{"compound": "PtAuSn8", "space_group": "C222", "method": "SevenNet-0 (machine-learned potential)", "formation energy [eV per atom]": -0.21}
{"compound": "YPb2TaO6", "space_group": "P4/mmm", "method": "WC", "formation energy [eV per atom]": -2.42}